formula	system	method	remark	result
low-density amorphous InGaZnO4 (5.53 g/cm³)	O atom (bonded to 2 Ga and 1 Zn; 2.88 Å from the defect) at an O vacancy (charge 0; the missing O was bonded to 3 In and 1 Ga; nearest metals In at 2.2 Å, Ga at 2.2 Å, In at 2.4 Å, In at 2.8 Å and In at 3.0 Å)	DFT-r2SCAN	such values missed their lab check; a learned potential made the glass	¹⁷O QCC (C_Q) 4.77 MHz; electric-field-gradient (EFG) asymmetry η 0.36
amorphous In2O3	O atom (bonded to 4 In; 2.58 Å from the defect) at interstitial H (charge -1; as H on metal; nearest metals In at 1.8 Å, In at 2.3 Å, In at 2.5 Å, In at 2.5 Å and In at 3.2 Å)	HSE06 on r2SCAN geometries	such values missed their lab check; a learned potential made the glass; usually not the lowest form at this charge	¹⁷O QCC (C_Q) -2.82 MHz
amorphous multicomponent oxide with In, Ga and Zn cations in a mole ratio of 4:2:3	O atom (bonded to 2 In, 1 Ga and 1 Zn; 2.75 Å from the defect) at interstitial H (charge +1; as a hydroxyl; nearest metals In at 2.6 Å, In at 2.6 Å, In at 2.7 Å, Ga at 2.8 Å and In at 3.0 Å)	LAK on r2SCAN geometries	such values missed their lab check; a learned potential made the glass; the sign means little, as η is near 1	¹⁷O QCC (C_Q) -2.34 MHz
amorphous In-Ga-Zn oxide (In:Ga:Zn = 2:2:1)	O atom (bonded to 4 In at 2.11 to 2.28 Å), defect-free, quenched sample 2	LAK on r2SCAN geometries	such values missed their lab check; a learned potential made the glass	¹⁷O QCC (C_Q) 1.75 MHz
amorphous multicomponent oxide with In, Ga and Zn cations in a mole ratio of 3:1:1	O atom (bonded to 4 In; 3.15 Å from the defect) at interstitial H (charge +1; as a hydroxyl; nearest metals In at 2.5 Å, Ga at 2.6 Å, In at 2.7 Å, In at 2.7 Å and In at 2.8 Å)	HSE06 on r2SCAN geometries	such values missed their lab check; a learned potential made the glass	¹⁷O QCC (C_Q) 2.49 MHz
amorphous multicomponent oxide with In, Ga and Zn cations in a mole ratio of 1:2:1	O atom (bonded to 3 Ga; 3.49 Å from the defect) at an O vacancy (charge +2; the missing O was bonded to 3 Ga; nearest metals Ga at 2.5 Å, Ga at 2.6 Å, Ga at 2.8 Å, Zn at 3.5 Å and Ga at 3.6 Å)	DFT-r2SCAN	such values missed their lab check; a learned potential made the glass; includes a lasting rearrangement of the glass	¹⁷O QCC (C_Q) 5.65 MHz; electric-field-gradient (EFG) asymmetry η 0.11
a-Ga2O3	O atom (bonded to 3 Ga; 3.78 Å from the defect) at an O vacancy (charge +2; the missing O was bonded to 3 Ga; nearest metals Ga at 2.6 Å, Ga at 2.8 Å, Ga at 2.8 Å, Ga at 3.0 Å and Ga at 3.2 Å)	DFT-r2SCAN	such values missed their lab check; a learned potential made the glass	¹⁷O QCC (C_Q) 4.89 MHz; electric-field-gradient (EFG) asymmetry η 0.67
In-Zn-O in the amorphous phase (In:Zn at. ratio 1:1)	O atom (bonded to 2 In and 1 Zn at 1.93 to 2.08 Å), defect-free, melt-quenched sample 3	HSE06 on r2SCAN geometries	such values missed their lab check; a learned potential made the glass	¹⁷O QCC (C_Q) 4.15 MHz